{"compound": "LaTaO4", "space_group": "C2/c", "system": "neutral La vacancy, 24-atom cell, from the pure elements", "method": "r2SCAN", "remark": "doubtful: it includes the strain energy of another functional's geometry", "defect formation energy [eV]": 15.32}
{"compound": "chalcopyrite As2CdSi", "space_group": "#122", "method": "PET-MAD-S 1.6+D3(BJ) (machine-learned potential)", "elastic constant C44 [GPa]": 46.53, "Poisson's ratio (Hill average)": 0.281, "longitudinal speed of sound in a polycrystal [km/s]": 4.690, "transverse speed of sound in a polycrystal [km/s]": 2.587, "elastic Debye temperature [K]": 299.3}
{"compound": "cubic Cu4OSe", "space_group": "#215", "method": "PBEsol", "lowest optical phonon at the zone centre (negative if imaginary) [cm⁻¹]": -33.50}
{"compound": "Ag", "system": "(0001) thin film, thickness of about 10 Å, with substitution of the outermost Ag by Al", "method": "RPBE+D3+SOC", "density of states within about 0.2 eV of the Fermi level [states/eV per atom]": 0.356}